First-principles data

At the LDA level, substitutional hafnium on the zirconium site in PtIr3Zr2Si4 [C222] (1 out of 6) (remark: doubtful: it includes the strain energy of another functional's geometry) shows an energy of substitution of 0.4 eV. At the SOGGA level, Ta substituting for Ge in Ti5Ge3 [P63/mcm] (1 in 12) (remark: doubtful: it includes the strain energy of another functional's geometry) shows an energy of substitution of 3.4 eV. At the WC level, substitutional iron on the manganese site in Mn2K2RbF7 [I4/mmm] (1 out of 4) (remark: not the ground state; doubtful: it includes the strain energy of another functional's geometry) shows an energy of substitution of 1.4 eV. At the r²SCAN+SOC level, Nb substituting for In in rock-salt InSe [Fm-3m] (1 in 16) (remark: doubtful) shows an energy of substitution of 0.0 eV. According to r2SCAN, P substituting for As (site 2 of 3) in Ca2TiNi3As4 [C222] (1 in 12) (remark: doubtful: it includes the strain energy of another functional's geometry) has an energy of substitution of -0.4 eV. According to LDA, Rh substituting for Ir in CaIrO3 [P6322] (1 in 6) (remark: doubtful: it includes the strain energy of another functional's geometry) has an energy of substitution of -0.4 eV. At the PET-OMat-S (machine-learned potential) level, Se substituting for Te in Sc6RuTe2 [P31m] (1 in 6) shows an energy of substitution of -0.4 eV. At the r²SCAN+rVV10 level, substitutional aluminum on the copper site in delafossite CuScO2 [R-3m] (1 out of 7) shows an energy of substitution of -0.7 eV. According to r2SCAN, substitutional lead on the gold site in purple gold (AuAl2) (1 out of 16) (remark: doubtful) has an energy of substitution of 2.3 eV. At the r²SCAN+rVV10 level, substitutional vanadium on the manganese site in Mn2Ti3Zr [P4/mmm] (1 out of 8) shows an energy of substitution of 0.3 eV. At the HSE06 level, substitutional technetium on the ruthenium site (site 1 of 3) in Ru2Ge3 [P-4c2] (1 out of 16) (remark: doubtful: it includes the strain energy of another functional's geometry) shows an energy of substitution of 1.2 eV. At the HSE06+D3(BJ) level, substitutional phosphorus on the selenium site (site 3 of 3) in WSe6ICl6 [P-1] (1 out of 12) shows an energy of substitution of 0.6 eV. According to r²SCAN+rVV10, P substituting for F in Sr5Pb3F [Fmmm] (1 in 4) (remark: doubtful: a label or description may not fit the structure that was computed) has an energy of substitution of 5.4 eV. At the r²SCAN+rVV10 level, substitutional thallium on the indium site in AlInZnTe4 [I-4] (1 out of 8) (remark: doubtful: it includes the strain energy of another functional's geometry) shows an energy of substitution of 0.9 eV. At the LDA level, Pb substituting for W in W [Im-3m] (1 in 54) (remark: doubtful: it includes the strain energy of another functional's geometry) shows an energy of substitution of 2.9 eV. At the r²SCAN+SOC level, As substituting for P (4-fold site) in LaRh2P2 [Fmmm] (1 in 12) (remark: doubtful: it includes the strain energy of another functional's geometry) shows an energy of substitution of 0.6 eV. At the r²SCAN+D3(BJ) level, substitutional sulfur on the selenium site (6-fold site) in Sb10Se3 [R-3m] (1 out of 12) shows an energy of substitution of 0.0 eV. According to r²SCAN+rVV10, P substituting for S (site 2 of 6) in Mo3SnS6Se2 [P3m1] (1 in 18) has an energy of substitution of 1.6 eV. According to r²SCAN+SOC, Sb substituting for Si (site 4 of 4) in Hf2PdNiSi4 [Pm] (1 in 16) (remark: doubtful: it includes the strain energy of another functional's geometry) has an energy of substitution of 0.5 eV. According to BEEF-vdW, substitutional silver on the gold site in AuCoSr2N [P4/mmm] (1 out of 6) (remark: doubtful: it includes the strain energy of another functional's geometry) has an energy of substitution of 1.0 eV. At the HSE06 level, substitutional gallium on the zinc site in ZnBeS2 [I-42d] (1 out of 8) (remark: doubtful: it includes the strain energy of another functional's geometry) shows an energy of substitution of 2.1 eV. At the SevenNet-l3i5 (machine-learned potential) level, substitutional mercury on the aluminum site (next to 8 Al and 4 Ti) in Al6MoTi [P4/mmm] (1 out of 24) shows an energy of substitution of 1.2 eV. At the r2SCAN level, substitutional lead on the tantalum site in WTa [P4/nmm] (1 out of 16) shows an energy of substitution of 2.4 eV. At the PET-OMAD-S (machine-learned potential) level, substitutional niobium on the vanadium site in VTi3C2N2 [P4/mmm] (1 out of 4) shows an energy of substitution of -0.2 eV. At the PET-MAD-S 1.6 (machine-learned potential) level, Na substituting for Ca in CaHf3N4 [P63/mmc] (1 in 6) shows an energy of substitution of 1.0 eV. According to MACE-MPA-0+D3(BJ) (machine-learned potential), substitutional germanium on the aluminum site (site 1 of 2) in aluminum hydride (AlH3) [Cmcm] (1 out of 18) has an energy of substitution of 2.0 eV. According to BEEF-vdW, substitutional indium on the magnesium site in Ga2MgSe2Te2 [C2] (1 out of 5) (remark: doubtful: it includes the strain energy of another functional's geometry) has an energy of substitution of 1.9 eV. According to HSE06, substitutional iron on the hafnium site (13-fold site) in Hf3Te2 [I4/mmm] (1 out of 15) (remark: doubtful: it includes the strain energy of another functional's geometry) has an energy of substitution of 1.6 eV. At the r2SCAN level, Ca substituting for La (8-fold site) in SrMg4La5 [P4/mmm] (1 in 20) shows an energy of substitution of 0.1 eV. At the r2SCAN level, substitutional phosphorus on the nitrogen site in Co8N [Fm-3m] (1 out of 4) shows an energy of substitution of 1.3 eV. At the r2SCAN level, substitutional potassium on the barium site in double perovskite UMgBa2O6 (1 out of 8) shows an energy of substitution of 4.5 eV. At the PET-OMat-S (machine-learned potential) level, substitutional zinc on the silver site (next to 8 Ag and 4 Sn) in Sn2Ag5 [P-1] (1 out of 20) shows an energy of substitution of 0.1 eV.